DFT results

formula & symmetry & system & functional & remark & result \\
\hline
monoclinic HfO2(010) between TiN(001) electrodes with 3.7 more O per nm² & - & Ti atom (bonded to 6 N at 1.87 to 2.42 Å and 1 O at 2.10 Å; bonded to the added N; 0.3 Å outside the electrode's outer plane) at interstitial N (1.7 Å into the monoclinic HfO2(010) from the electrode's outer plane) in a stack & r²SCAN ΔSCF & atoms' shifts narrowly missed their lab check; one small model of the interface; includes a wider rearrangement of the stack & core-level Ti 2p binding-energy shift (relative to the same atom without the defect) 0.12 eV \\
rutile (TiO$_{2}$) & - & Y$_\text{Ti}$ defect, charge -1, atom: Ti with 6 O at 1.89 to 2.00 Å, 3.0 Å from the defect & HSE06 ΔSCF on r²SCAN geometries & such values missed their lab check, which had only other elements & core-level Ti 2p binding-energy shift (relative to the perfect crystal) -0.29 eV \\
metal-insulator-metal stack of monoclinic (010) ZrO$_{2}$ with (001) TiN electrodes and an additional oxygen dose of 5.5 × 10¹⁴ atoms/cm² & - & Ti atom (bonded to 3 O at 1.88 to 2.54 Å and 4 N at 1.97 to 2.38 Å; 2.4 Å from the defect's centre; in the electrode's outer plane) at an N vacancy (in the electrode's outer plane) in a stack & r²SCAN ΔSCF & atoms' shifts narrowly missed their lab check; one small model of the interface; includes a wider rearrangement of the stack; atoms move off their sites & core-level Ti 2p binding-energy shift (relative to the same atom without the defect) -0.03 eV \\
TiN(111)/o-Hf$_{0.5}$Zr$_{0.5}$O$_{2}$/TiN(111) capacitor with 5.6 excess O atoms/nm² & - & Ti atom (bonded to 3 N at 2.08 to 2.23 Å, 1 C at 2.09 Å and 2 O at 2.18 to 2.19 Å; bonded to the added C; in the electrode's outer plane that the polarization points away from) at C on O's site (1.4 Å outside the electrode's outer plane that the polarization points away from) in a stack & PBEsol ΔSCF on r²SCAN geometries & atoms' shifts narrowly missed their lab check; one small model of the interface; the oxide has a head-to-head domain wall & core-level Ti 2p binding-energy shift (relative to the same atom without the defect) -0.07 eV; initial-state part of the Ti 2p shift (relative to the same atom without the defect) -0.25 eV; final-state (screening) part of the Ti 2p shift (relative to the same atom without the defect) 0.18 eV \\
tetragonal SrTiO$_{3}$ & No. 140 & Al$_\text{Ti}$ defect, charge -1, atom: Ti with 6 O at 1.90 to 2.05 Å, 3.8 Å from the defect & r²SCAN ΔSCF & such values missed their lab check, which had only other elements & core-level Ti 2p binding-energy shift (relative to the perfect crystal) -0.06 eV; initial-state part of the Ti 2p shift (relative to the perfect crystal) -0.09 eV; final-state (screening) part of the Ti 2p shift (relative to the perfect crystal) 0.03 eV \\